DFT results

Ag1 Ge4 Ir1 La2 (space group Amm2, #38)
functional: DFT-r2SCAN
resistivity–mean free path product along the worst axis: 53.2 ×10⁻¹⁶ Ω m²